At the r²SCAN+D3(BJ)-ATM level, AlKGeO₄ (No. 82) shows a hole effective mass mh* harmonically averaged over directions of 3.626 m0.